Computed values

pentatitanium trisilicide [P63/mcm], anti-site disordering, long-range order parameter 0.76, where 1 is ordered and 0 random by PBEsol -> density of states at the Fermi level 0.79 states/(eV atom), energy above the perfect crystal 0.230 eV/atom
Pt_5/ZrN(100) (clean surface), lowest form found, unreacted with the surface by PBEsol (remark: the same calculation in r2SCAN+rVV10 missed its lab check; a larger cell may hold a lower, longer shape; the program warned about an electronic state) -> binding energy per atom against free atoms (positive if bound) 5.81 eV
gaseous SbBr2(NH2), name: amidodibromoantimony by ωB97M-V//ωB97X-D3(BJ) -> change in the cation's energy on relaxing from the neutral's geometry -0.66 eV, change in the anion's energy on relaxing from the neutral's geometry -1.55 eV
an adlayer of CN on Mo/Si-terminated tetragonal MoSi2(110), 1.25 nm² cell by optB88-vdW//rev-vdW-DF2 (remark: not checked against measurements; at best metastable in rev-vdW-DF2) -> mean formation energy per adsorbate (8.0 per nm², against CH4(g), NH3(g) and H2(g)) 2.57 eV
tricarbonyl(1,3-cyclohexadiene)ruthenium adsorbed on Ru(0001), with a full layer of H in fcc hollows, coverage 0.99 per nm², intact by vdW-DF2 (remark: not checked against measurements) -> adsorption energy (negative if bound) -0.53 eV
the gas-phase dissociation InH2(NEtMe) → InH2 + NEtMe by CCSD(T)//ωB97X-D3(BJ) (remark: not checked against measurements) -> bond dissociation energy at 0 K 2.80 eV
tetragonal rutile tin dioxide, C-on-O substitution (C(O)) by r2SCAN (remark: this charge state isn't settled) -> Bader charge of the C atom (defect charge +6) 2.31 e, Bader charge of the C atom (defect charge +4) 2.30 e, Bader charge of the C atom (defect charge -1) -1.24 e
a-In-Ga-O (cation ratio In:Ga = 1:1), O atom (bonded to 3 In and 1 Ga; 2.91 Å from the defect) at an O vacancy holding two H (charge 0; as two H on metals; the missing O was bonded to 1 In and 2 Ga; nearest metals Ga at 1.8 Å, In at 2.1 Å, Ga at 2.9 Å, Ga at 3.0 Å and Ga at 3.3 Å) by LAK on r2SCAN geometries (remark: such values missed their lab check; a learned potential made the glass; includes a lasting rearrangement of the glass) -> quadrupole coupling C_Q of ¹⁷O -2.39 MHz
a shorted capacitor of polar (Pca21) Hf0.5Zr0.5O2 (111) between Ru(0001) electrodes, 10 cation planes thick, ordered alloy, hcp Ru strained to fit the film, abrupt single-domain model, polarization counted from cubic fluorite, planes counted from the interface that the polarization points away from by r2SCAN+rVV10 (remark: not checked against measurements) -> out-of-plane polar cation-anion offset in cation plane 1 0.16 Å, out-of-plane polar cation-anion offset in cation plane 2 0.18 Å, out-of-plane polar cation-anion offset in cation plane 3 0.18 Å, out-of-plane polar cation-anion offset in cation plane 4 0.18 Å, out-of-plane polar cation-anion offset in cation plane 5 0.18 Å, out-of-plane polar cation-anion offset in cation plane 6 0.18 Å
fluorite-type CoSi2 [Fm-3m], (001) top surface, current along [110], single crystal with fully diffuse surfaces by r2SCAN + a Boltzmann size-effect model (remark: not checked against measurements; its bulk resistivity comes from a calculation that missed its lab check) -> thin-film resistivity at 295 K (5 nm thick) 17.0 μΩ cm, thin-film resistivity at 295 K (10 nm thick) 13.0 μΩ cm, thin-film resistivity at 295 K (20 nm thick) 10.9 μΩ cm
Si0.5Ge0.5(100) 2×1 with a single H bonded to each dimer atom, etch step (*Ge)2(*SiH)GeH + HF(g) → (*Ge)2(*SiH)GeF + H2(g) (HF replacing H), 1.22 nm² cell by transition-state theory on ωB97M-V//r2SCAN+rVV10 with a CCSD(T) cluster correction (remark: r2SCAN+rVV10 missed its lab check on barriers; a lower path may exist; one random arrangement of the alloy) -> log10 of the rate of crossing the barrier in s⁻¹ (from the gas at 1 Torr, per free site, 25 °C) -23.5, log10 of the rate of crossing the barrier in s⁻¹ (from the gas at 1 Torr, per free site, 250 °C) -11.8, log10 of the rate of crossing the barrier in s⁻¹ (from the gas at 1 Torr, per free site, 600 °C) -5.5, log10 of the rate constant of crossing the barrier in s⁻¹ (from the adsorbed state, 25 °C) -17.3, log10 of the rate constant of crossing the barrier in s⁻¹ (from the adsorbed state, 250 °C) -4.5
amorphous hydrogenated silicon nitride (SiN:H) with 20 atomic percent hydrogen (simulation cell Si44N62H26), reaction Si-H + H2S → Si-SH + H2 of one molecule with one Si-H bond, at one 1.48 Å bond picked for a low product, with the attacked Si bonded to 1 H and 3 N, and the leaving H to 1 Si by r2SCAN on r2SCAN+rVV10 geometries (remark: barely checked against measurements; the glass is a bond-switching model; probably about 0.2 eV too low, to judge by coupled cluster on molecules) -> transition-state energy (relative to the free gas and the empty glass) 1.67 eV, activation barrier (from the molecule's lowest state beside the bond) 2.03 eV
single MoS2 sheet, one impact of a neutral 15 eV Ar atom, incident along the normal, aimed at a point 0.1 Å from the highest atom, which is S, on a line that passes 0.10 Å from S at the top and 1.73 Å from Mo 1.6 Å below the top, slab at 0 K, depths below the host's highest atom, negative above it by r2SCAN molecular dynamics (remark: one trajectory, not a mean) -> gain in potential energy (at 94.8 fs) 10.70 eV, gain in potential energy (at 124.6 fs) 8.36 eV, gain in potential energy (at 150 fs) 6.54 eV, gain in potential energy (at 190.5 fs) 7.49 eV, gain in potential energy (at 317.8 fs) 7.53 eV
the gas-phase dissociative ionization e⁻ + RuH(PF3) → Ru(PF3) + H⁺ + 2 e⁻ by CCSD(T)//ωB97X-D3(BJ) (remark: not checked against measurements) -> thermochemical threshold energy at 0 K 16.52 eV
gaseous Zn(C2H5)(acac), acac: acetylacetonate by ωB97X-D3(BJ) -> dipole moment 3.21 D
unsupported 8-cation-layer Hf0.5Zr0.5O2 (110) slab cleaved from the monoclinic P21/c phase, Hf and Zr in alternate planes, bare by r2SCAN+rVV10 (remark: not checked against measurements) -> spacing between cation layers 1 and 2 (counted from the face with the higher vacuum level) 1.259 Å, spacing between cation layers 2 and 3 (counted from the face with the higher vacuum level) 2.268 Å, spacing between cation layers 3 and 4 (counted from the face with the higher vacuum level) 1.432 Å, spacing between cation layers 4 and 5 (counted from the face with the higher vacuum level) 2.175 Å, spacing between cation layers 5 and 6 (counted from the face with the higher vacuum level) 1.431 Å, spacing between cation layers 6 and 7 (counted from the face with the higher vacuum level) 2.264 Å
a-Ga-Zn-O (cation ratio Ga:Zn = 1:5), Zn atom (bonded to 4 O; 3.91 Å from the defect) at interstitial H (charge -1; as H on metal; nearest metals Ga at 1.6 Å, Zn at 2.0 Å, Zn at 2.8 Å, Zn at 2.9 Å and Zn at 3.1 Å) by r2SCAN (remark: not checked against measurements; a learned potential made the glass; usually not the lowest form at this charge; includes a lasting rearrangement of the glass; without the cell's charged background, about 0.2 eV higher per unit of positive charge; with the core hole its sign may differ) -> initial-state Zn 1s binding-energy shift (relative to its element's mean in the defect-free film) -0.46 eV, initial-state Zn 1s binding-energy shift (relative to the same atom without the defect) -0.12 eV
octafluorocyclobutane adsorbed on bare amorphous InGaZnO4, coverage 0.86 per nm², intact by HSE06-D3//r2SCAN+rVV10 (remark: not checked against measurements; one small patch, and a learned potential made the glass) -> adsorption energy (negative if bound) -0.60 eV
gas-phase dissociation AlH3(CO)⁺ (in loosely held pieces) → AlH3⁺ + CO by ωB97M-V//ωB97X-D3(BJ) (remark: not checked against measurements) -> dissociation energy at 0 K 1.79 eV
formation of Si(SiH3)3(OP(O)(OH)2) and H2O from H3PO4 and Si(OH)(SiH3)3 in water, undissociated molecules at 1 mol/L in pure water, no explicit solvent by r2SCAN-D4/SMD//B3LYP-D4 (remark: checked against only a few measurements) -> Gibbs energy of reaction at 25 °C 4.0 kJ/mol
F in place of one Al atom 4.9 Å below the Al/Sc-terminated Al3Sc(111) surface, F relaxes off the site by r2SCAN+rVV10 on rescaled rev-vdW-DF2 geometries (remark: the same calculation in rev-vdW-DF2 missed its lab check on pure metals) -> substitution energy (F taken from gaseous HF minus ½ H2, Al returned to solid Al) 0.93 eV
amorphous In-Ga-Zn-O (In:Ga:Zn = 1:2:1), O atom (bonded to 1 In, 1 Ga and 1 Zn at 1.79 to 2.11 Å), defect-free, quenched sample 4 by LAK on r2SCAN geometries (remark: such values missed their lab check; a learned potential made the glass) -> quadrupole coupling C_Q of ¹⁷O 4.45 MHz
V(SH)2⁻ formation through loss of neutral SH in DEA to gaseous V(SH)3 by B2GP-PLYP-D3(BJ)//ωB97X-D3(BJ) (remark: not checked against measurements) -> thermochemical threshold energy at 0 K 1.26 eV
Al3Zr [I4/mmm], W on Al's site, the 4d Al site, D023 structure by RPBE + defect scattering theory (remark: not checked against measurements) -> residual resistivity in the dilute limit (averaged over directions) 71.8 μΩ cm per at.%